Cs2MoOF5 (I4mm), (100) surface, 9.7 Å film by GGA-PBEsol -> largest local magnetic moment (spin contribution) 0.504 Bohr magnetons
CoTi2Si2 (P4/mbm), (100) slab, film 11.8 angstroms in thickness by HSEsol (remark: doubtful: it includes the strain energy of another functional's geometry) -> E_surf 2.75 J/m²